Crystal	Symmetry	System	Functional	Remark	Result
AuMoPd2	R3m	-	DFT-r2SCAN	-	principal EFG component Vzz at the Mo site -0.91 ×10²¹ V/m²; Mo NQCC (absolute value) 0.484 MHz; highest ν_NQR(Mo) 0.145 MHz; principal EFG component Vzz at the Au site 10.9 ×10²¹ V/m²; EFG asymmetry parameter η at the Au site 0.00
Ir2NiTe4	Fd-3m	-	DFT-r2SCAN	-	principal EFG component Vzz at the Ir site -4.55 ×10²¹ V/m²; EFG asymmetry parameter η at the Ir site 0.00; Ir NQCC (absolute value) 89.8 MHz; highest ν_NQR(Ir) 44.9 MHz
Al4Fe5Si	P4/mmm	-	DFT-r2SCAN	-	mean energy of the filled iron 3d states measured from the Fermi level -2.37 eV; mean energy of the filled aluminum 3p states measured from the Fermi level -4.23 eV; mean energy of the filled silicon 3p states measured from the Fermi level -5.13 eV
AsCdP	I212121	-	DFT-r2SCAN	-	rms displacement u_rms of P along [100] at T = 298 K 0.092 Å; rms vibrational amplitude of P in the b direction at 298 K 0.097 Å; √⟨u_c²⟩ of P at 298 K 0.095 Å
AuLaSb2	P4/nmm	-	DFT-PBEsol	-	bulk elastic modulus 75 GPa
Y2V2Co15	R-3m	-	r²SCAN + SOC	-	MAE/V 0.43 MJ/m³; magnetocrystalline anisotropy energy 0.044 meV per magnetic atom; magnetic anisotropy field HK 1.0 T; hardness parameter κ 0.68; theoretical maximum energy product 235 kJ/m³
Au2Br8Ca	I422	-	r²SCAN+rVV10 shifted to the HSE06 gap	-	α at 589 nm (direct transitions only) 20 per μm
Mo2S4Se2W	P3m1	-	r²SCAN + SOC	The undoped crystal's own electrons and holes change the coefficient by 10 μV/K or more up to 10¹⁹ per cm³ at 900 K, and the second set's often at heavier doping and lower temperature too. Those values hang on the gap, and on giving electrons and holes the same relaxation time. r2SCAN usually makes a gap too narrow. HSE06 gives these bands a gap of 1.08 eV	undoped electrical conductivity over relaxation time along the c axis at 600 K 0.00033 ×10¹⁸ per Ω m s; undoped electrical conductivity over relaxation time along the c axis at 900 K 0.0064 ×10¹⁸ per Ω m s
CuLaNi4	P-6m2	-	r²SCAN + SOC	-	orbital magnetic moment of lanthanum with spins along the a axis -0.005 μB
C12H10Br4Hg2N4	P-1	free holes	HSE06 + SOC	-	Seebeck coefficient α for a doping density of 1e+18/cm³ at 600 K 749 μV K⁻¹; Seebeck coefficient α for a doping density of 1e+19/cm³ at 600 K 551 μV K⁻¹; Seebeck coefficient α for a doping density of 1e+20/cm³ at 600 K 353 μV K⁻¹; Seebeck coefficient α for a doping density of 1e+21/cm³ at 600 K 159 μV K⁻¹
As3AuCu4Sr2	P-4m2	-	DFT-r2SCAN	-	principal EFG component Vzz at the Au site 23.1 ×10²¹ V/m²; EFG asymmetry parameter η at the Au site 0.00
AgTe2Zn	I-42d	-	r²SCAN+rVV10	-	√⟨u²⟩ per Cartesian component for Ag at 298 K 0.168 Å; √⟨u²⟩ per Cartesian component for Zn at 298 K 0.168 Å; √⟨u²⟩ per Cartesian component for Te at 298 K 0.152 Å
MoS8W3	P-6m2	-	HSE06 + SOC	-	intrinsic thermopower at 600 K -130 μV K⁻¹
Yb3Si5 on In2AsP(110)	-	-	DFT-r2SCAN	-	interface energy E_int -0.36 J/m2
Bi2O2Se(112)/SrAu2O4(101) stack	-	-	r²SCAN+rVV10 with HSE06 band edges	-	conduction band offset (Bi2O2Se relative to SrAu2O4) -1.06 eV
perovskite CaO3Sn	-	Al-on-Sn substitution, growth conditions most conducive to defect formation	r²SCAN with HSE06 band edges	-	formation energy ΔEf with the Fermi level at the center of the bandgap 1.31 eV